Simulation summary

According to DFT (PBEsol), Na2PdF6 (space group Fm-3m) has a m_e* of 1.49 m_0.
At the GLLB-SC level, CdHg3Zn2S6 (space group P3m1) shows a m_e* of 0.10 m_0.
According to DFT (PBE), MgCdPCl (space group Pmm2) has a m_e* of 0.25 m_0.
At the DFT (r2SCAN) level, ordered Si₀.₅Ge₀.₅ (space group Imm2) (+1% biaxial strain in the (010) plane) shows a m_e* of 0.26 m_0.
At the SCAN level, Cd₃ZnSeTe₃ (space group R3m) (at 1 GPa) shows a m_e* of 0.08 m_0.
According to DFT (LDA), zirconium tetrachloride (space group P2/c) (remark: doubtful: the pseudopotential, basis or grid may have caused an error) has a m_e* of 3.62 m_0.
At the DFT (PBEsol) level, Cu2CdSiSe4 (space group I-4) (+1% uniaxial strain along [001]) shows a m_e* of 0.06 m_0.
According to DFT (PBE), CuBiNb₂O₆ (space group Pmm2) (remark: doubtful: the gap is so narrow that the bands may be inverted) has a m_e* of 0.42 m_0.
At the DFT (PBEsol) level, SrCaHf2O6 (space group I-42m) shows a m_e* of 0.83 m_0.
At the GFN1-xTB (tight binding) level, ordered Mo₀.₂₅W₀.₇₅S₂ (space group Imm2) (-1% biaxial strain in the (010) plane) (remark: doubtful) shows a m_e* of 1.40 m_0.
At the DFT (PBE) level, InGa2AlAs4 (space group Cm) (-1.5% uniaxial strain along [001]) shows a m_e* of 0.05 m_0.
According to DFT (LDA), CdSn₂GeO₄ (space group Cm) has a m_e* of 0.57 m_0.
According to DFT (PBEsol), orthorhombic lead chloride (+3.6% biaxial strain in the (010) plane, other dimensions held) has a m_e* of 1.09 m_0.
According to DFT (PBE), InGaAlAs₃ (space group Cm) has a m_e* of 0.05 m_0.
At the vdW-DF-cx level, Zn2SnGeO6 (space group R3) (+0.8% biaxial strain in the (0001) plane) shows a m_e* of 0.20 m_0.
At the DFT (r2SCAN) level, Sc₅GaN₆ (space group P6̄m2) shows a m_e* of 0.56 m_0.
At the DFT (LDA) level, RbCdGeAs₂ (space group P1̄) (-3.6% uniaxial strain along [100]) shows a m_e* of 0.33 m_0.
At the rVV10 level, ReAg₂Cl₆ (space group R3̄) (remark: not the ground state; doubtful) shows a m_e* of 1.28 m_0.
According to DFT (PBEsol), Ga₂Al₃P₂As₃ (space group Cm) (remark: doubtful) has a m_e* of 0.33 m_0.
At the DFT (r2SCAN) level, perovskite lanthanum scandate shows a m_e* of 1.27 m_0.
According to GLLB-SC, B₂NP (space group P6̄m2) (at 1 GPa) has a m_e* of 0.10 m_0.
At the PBE+D3(BJ) level, InGaS2 (space group P63mc) shows a m_e* of 0.16 m_0.
According to DFT (PBEsol), Mg₂Pb₃S₄Se (space group Imm2) has a m_e* of 0.26 m_0.
According to DFT (PBE), PbSi₆C₇ (space group I4̄m2) has a m_e* of 0.33 m_0.